DFT results

With PBEsol on HSE06 geometries, we obtain for Ge at a substitutional site adjacent to the Si self-interstitial in silicon (charge +1, spin 1/2, about Cs symmetry, nucleus: Si with 6 Si at 2.41 to 2.53 Å, part of the defect and with the most spin) (remark: this charge is never the stable one) a N↑ − N↓ in the atom's Voronoi cell of 0.170 electrons.